{"formula": "gaseous Rh(Me-amd)(cod)", "case": "Me-amd: N,N'-dimethylacetamidinato, cod: 1,5-cyclooctadiene", "xc": "PBE0-D3(BJ)", "shortest Rh-N distance (centre to ligand) [Å]": 2.070, "longest Rh-N distance (centre to ligand) [Å]": 2.073, "shortest Rh-C distance (centre to ligand) [Å]": 2.092, "longest Rh-C distance (centre to ligand) [Å]": 2.115, "intrinsic atomic orbital charge on the central Rh [e]": 0.60, "Bader charge on the central Rh [e]": 0.61}
{"formula": "gaseous Rh(iPr-amd)(CO)", "case": "name: carbonyl(N,N'-diisopropylacetamidinato)rhodium", "xc": "ωB97X-D3(BJ)", "shortest Rh-N distance (center to ligand) [Å]": 1.996, "longest Rh-N distance (center to ligand) [Å]": 2.088, "Rh-C distance (center to ligand) [Å]": 1.842, "smallest C-Rh-N angle [degrees]": 102, "largest C-Rh-N angle [degrees]": 166, "N-Rh-N angle [degrees]": 64}